* Cr$_2$Ta$_3$ in R-3m: HSE bulk modulus K 224 GPa